Calculated properties

crystal & symmetry & system & functional & remark & top optical phonon [cm-1] \\
\hline
MoCo & P4/mmm & +2% equibiaxial strain in (001), other strain components zero & LDA & without LO-TO splitting & 218 \\